Crystal, Space group, Functional, Result
AlIr2LaB, "Cmcm, #63", r2SCAN meta-GGA, "electrons per atom (filled shells, Al 3p) 2.2; band centre from the Fermi level (filled shells, Al 3p) -3.20 eV; electrons per atom (filled shells, B 2p) 2.3; band centre from the Fermi level (filled shells, B 2p) -3.55 eV"
K2PtNpO6, I4/mmm, r2SCAN meta-GGA, "electrons per atom (filled shells, Np 5f) 3.6; band centre from the Fermi level (filled shells, Np 5f) -2.97 eV; electrons per atom (filled shells, O 2p) 4.6; band centre from the Fermi level (filled shells, O 2p) -3.66 eV"
YLa2As3, "I4/mmm, #139", r2SCAN+rVV10, "electrons per atom (filled shells, As 4p) 4.0; band centre from the Fermi level (filled shells, As 4p) -1.78 eV"
La2Mo2O9, P1, r2SCAN meta-GGA, "electrons per atom (filled shells, O 2p) 4.7; band centre from the valence band top (filled shells, O 2p) -2.24 eV"
Rh5Mg2B2Sb, "P4/mbm, #127", r2SCAN meta-GGA, "electrons per atom (filled shells, Rh 4d) 8.4; band centre from the Fermi level (filled shells, Rh 4d) -3.23 eV; electrons per atom (filled shells, B 2p) 2.5; band centre from the Fermi level (filled shells, B 2p) -4.81 eV; electrons per atom (filled shells, Sb 5s) 1.5; band centre from the Fermi level (filled shells, Sb 5s) -11.26 eV"
C11H9N5O8, "Cc, #9", r2SCAN+rVV10, "electrons per atom (filled shells, C 2p) 2.5; band centre from the valence band top (filled shells, C 2p) -5.48 eV; electrons per atom (filled shells, H 1s) 0.5; band centre from the valence band top (filled shells, H 1s) -6.89 eV; electrons per atom (filled shells, O 2p) 4.4; band centre from the valence band top (filled shells, O 2p) -4.10 eV"
GaZrAu2, "Fm-3m, #225", r2SCAN meta-GGA, "electrons per atom (filled shells, Ga 4p) 2.6; band centre from the Fermi level (filled shells, Ga 4p) -3.92 eV"
VGa2Br8, "C2/m, #12", r2SCAN+U+rVV10, "electrons per atom (filled shells, Ga 4s) 1.0; band centre from the valence band top (filled shells, Ga 4s) -8.15 eV; electrons per atom (filled shells, Ga 4p) 1.6; electrons per atom (filled shells, V 3d) 3.6; band centre from the valence band top (filled shells, V 3d) -0.78 eV; electrons per atom (filled shells, Br 4p) 5.3"